Simulation summary

| Compound | Space group | Case | Theory | Remark | Result |
|---|---|---|---|---|---|
| Hf$_4$SnS$_3$Se$_7$ | P3m1, No. 156 | +1.6% [1$\bar{1}$00] uniaxial strain, lateral dimensions fixed | PBE0 | doubtful: the step to a band edge, which was taken from another method's bands, may not hold here | calculated lowest direct bandgap 2.603 eV |
| Pd$_3$Au$_4$ | Immm, No. 71 | - | MVS | - | density of states within about 0.2 eV of the Fermi energy 0.346 states/eV per atom |
| TiMo$_3$SSe$_7$ | Cm, No. 8 | at 1 GPa | r2SCAN+D3(BJ) | - | V/N 20.0 Å3/atom |
| In$_4$Sb$_2$Se$_9$ | Cm, No. 8 | - | r2SCAN+D3(BJ) | doubtful: the gap is so narrow that the bands may be inverted | hole effective mass (harmonic mean over directions) 0.497 m0 |
| CuAl$_2$O$_4$ spinel | - | - | WC | - | calculated E$_{gap}$ 0.00 eV |
| CdHg$_3$S$_3$Te | R3m, No. 160 | - | N12 | - | compression modulus 50 GPa |
| Sc3GaAl2N6 | Cm | - | r²SCAN | - | m$_e$* 0.79 m0 |
| C$_5$H$_{13}$O$_3$P | P2$_1$/c, No. 14 | - | r2SCANh | - | calculated lowest direct bandgap 6.385 eV |